First-principles data

Crystal  System  Method  Remark  Result
AlN(10-10), with one NH2 on each top Al and one H on each top N  band of the Al-N stretch of NH2 bonded to Al and Hf (one mode per cell) at the reacting site before the step N-H* + N-Hf(NH2)3* → (N)2Hf(NH2)2* + NH3 (earlier: HfCl4 binds at N-H and loses Cl as HCl, then NH3 replaces the grafted group's Cl with NH2, releasing HCl (three times)), 0.9 nm² cell  r2SCAN+rVV10  -  harmonic frequency ω 679 cm-1
HI(ad) → H(ad) + I(ad) on the Si-terminated NbSi2(10-12) slab pre-dosed with 7.8 F per nm²  surface cell area 1.53 nm²  rev-vdW-DF2  this method missed its lab check on clean surfaces' barriers; the layer has a lower arrangement that the search missed; the barrier may be too high, as the path starts above the reactants' lowest state; the surface itself rearranges; counts from the reactant's rearranged layer; the top may be too high, as its layer is in a higher form than the reactant's  ΔΔE_TS (covered − clean, each vs. gas phase) 0.50 eV
cubic diamond (carbon)  S_C–Mg_C complex, most stable geometry for each charge state  DD-r2SCAN  the spin is unsure  lowest eigenvalue of the elastic dipole tensor in charge state +2, with the Fermi level at the VBM (positive for lattice expansion) 30.0 eV; middle of the three eigenvalues of the elastic dipole P, charge state q = +2, Fermi level pinned at the VBM, P > 0 for expansion 58.3 eV; most positive principal value of the elastic dipole tensor for charge state +2, Fermi level pinned at the VBM (positive for an expansive defect) 58.4 eV
a-InGaO (In:Ga = 1:5)  O atom (neighbours Ga at 1.81 Å (which has 4 O), Ga at 1.82 Å (4 O), In at 2.13 Å (6 O)), defect-free quenched configuration #4, spectral broadening 1 eV, measured ZnO peak used as the energy calibration standard  LAK with a full core hole on r2SCAN geometries  not checked against measurements; a learned potential made the glass  O K-edge XANES peak height (absolute cross section, peak 1 of 3) 0.99 Mb; oxygen K-edge photoabsorption cross section at peak 2 of 3 0.98 Mb; photoabsorption cross-section σ at the 3rd of 3 O K-edge peaks 0.35 Mb
O_i in a-In-Ga-Zn-O (In:Ga:Zn = 2:1:3)  at a site where it rests at charge 0 as a peroxide ion, with O bonded to Zn at 2.01 Å, Ga at 2.13 Å, Zn at 2.39 Å, and O bonded to Zn at 1.98 Å, Zn at 2.09 Å, In at 2.50 Å  DD-PBE0  a learned potential made the glass; not checked against measurements, and a related check on crystals missed; a single hole may be bound too weakly; one site in one model  (-/0) charge transition level below the CBM 0.42 eV; (-/0) charge transition level above the VBM 2.48 eV
dissociation of Ru(acac)3* into Ru(acac)2* and acac* on Ru(0001) with 5.0 preadsorbed O atoms per nm²  1.59 nm² cell, acac: acetylacetonate  optB88-vdW//rev-vdW-DF2  the same calculation in rev-vdW-DF2 missed its lab check on clean surfaces' barriers; the barrier may be far too high, as the path may not begin at the reactant's lowest pose; any barrier to entering the layer is left out; DFT didn't follow the whole path  transition-state energy relative to the gas-phase reactant -1.56 eV
dissociation of adsorbed MoCl5 into adsorbed MoCl4 and Cl on CH3-precovered Mo(321) (7.2 CH3 per nm²)  surface cell area 1.11 nm²  harmonic transition-state theory on RPBE//rev-vdW-DF2  the layer rearranges into a higher form than its reference, and a lower one may exist; the search may have missed a lower arrangement of the layer; may be too fast, as any rise to the separated fragments isn't counted  log10 of the unblocked reaction probability per gas-surface encounter at 300 °C (no blocking by the layer) -16.4
a-InZnO (In:Zn = 2:1)  O atom (bonded to 3 In and 1 Zn at 1.95 to 2.25 Å), quenched sample no. 7, free of defects  LAK on r2SCAN geometries  such values missed their lab check; a learned potential made the glass  C_Q(¹⁷O) -1.76 MHz